Calculated properties

With DFT (PBEsol), we obtain for a (100)-oriented surface of MgPt5Al2 (No. 139) (10.0 Å film) a surface energy of 1.89 J/m^2.